Simulation summary

Fe2PtNi9(0001) surface in P-3m1, No. 164, 6.2 Å thin film | EAM (force field) | surface energy 1.72 J/m^2
MoIr(11-20) surface in P-6m2, No. 187, 9.6 Å thin film | MACE-MPA-0 (machine-learned potential) | surface energy 3.02 J/m^2
CoPdGe(100) surface in P4/nmm, No. 129, 8.9 Å thin film | optB88-vdW (remark: doubtful: it includes the strain energy of another functional's geometry) | surface energy 1.74 J/m^2
B2PSb in P3m1, (11-20) surface, 5.2 Å film | DFT (PBE) | surface energy 0.96 J/m^2
ordered In0.4Ga0.6As(100) surface in C2, No. 5, 4.6 Å thin film | DFT (PBEsol) | surface energy 0.92 J/m^2
orthorhombic PtSi in Pnma, (010) surface, 9.1 Å film | DFT (PBE) | surface energy 1.41 J/m^2
Mg2AgZn in Fm-3m, (110) surface, 14.1 Å film | PBE+D3(BJ) (remark: doubtful: it includes the strain energy of another functional's geometry) | surface energy 1.15 J/m^2
CdGePAs(11-20) surface in R3m, No. 160, 4.1 Å thin film | DFT (PBEsol) | surface energy 0.40 J/m^2
InAlO3(11-20) surface in R3m, No. 160, 8.2 Å thin film | DFT (PBE) | surface energy 1.16 J/m^2
hexagonal FeSe in P63/mmc, (10-10) surface, 13.3 Å film | CHGNet 0.3.0 (machine-learned potential) | surface energy 0.35 J/m^2
alpha-ScHO2(010) surface in Pnma, No. 62, 8.1 Å thin film | DFT (PBE) | surface energy 1.29 J/m^2
C11b MoSi2(001) surface, 11.7 Å thin film | PET-MAD-S 1.6 (machine-learned potential) | surface energy 2.09 J/m^2
HfO2 in P42/nmc, (100) surface, 8.9 Å film | PET-OMAD-S+D3(BJ) (machine-learned potential) | surface energy 2.09 J/m^2
GeSi2N4 in P21/m, (010) surface, 4.4 Å film | PET-OMAD-S (machine-learned potential) | surface energy 2.66 J/m^2
wurtzite InN(11-20) surface, 7.1 Å thin film | PW91 (remark: doubtful: it includes the strain energy of another functional's geometry) | surface energy 1.37 J/m^2
rhombohedral GeSe(11-20) surface in R3m, No. 160, 15.7 Å thin film | DFT-LDA (remark: doubtful: it includes the strain energy of another functional's geometry) | surface energy 0.48 J/m^2
ordered AlP0.6As0.4(100) surface in Imm2, No. 44, 7.9 Å thin film | PBE+D3 (remark: doubtful: it includes the strain energy of another functional's geometry) | surface energy 1.01 J/m^2
PtNiSi2(100) surface in Pmn21, No. 31, 5.3 Å thin film | PET-OMat-S (machine-learned potential) | surface energy 1.47 J/m^2
GaAlNAs(11-20) surface in P3m1, No. 156, 5.3 Å thin film | DFT (PBE) | surface energy 0.29 J/m^2
GeSiCSn(11-20) surface in P3m1, No. 156, 7.5 Å thin film | DFT-LDA (remark: doubtful: it includes the strain energy of another functional's geometry) | surface energy 0.99 J/m^2
RuNiSi4(100) surface in C2/m, No. 12, 6.2 Å thin film | DFT (PBE) (remark: doubtful: it includes the strain energy of another functional's geometry) | surface energy 1.16 J/m^2
CdHgSTe in P3m1, (11-20) surface, 4.5 Å film | r2SCAN+D4 (remark: doubtful: it includes the strain energy of another functional's geometry) | surface energy 0.21 J/m^2
AuNiPdSn(11-20) surface in P3m1, No. 156, 4.0 Å thin film | MACE-MPA-0 (machine-learned potential) | surface energy 0.81 J/m^2
ZrTa2C3(001) surface in Immm, No. 71, 4.8 Å thin film | vdW-DF-cx (remark: doubtful: it includes the strain energy of another functional's geometry) | surface energy 4.39 J/m^2